Calculated properties

Formula & Case & Theory & Longest intra-adsorbate Cl-Si bond length [Å] \\
\hline
SiCl4 adsorbed on an IrSi(011) slab (axes b < a < c), Si-terminated and precovered with 7.6 Si per nm² & surface cell area 1.57 nm² & rev-vdW-DF2 & 2.04 \\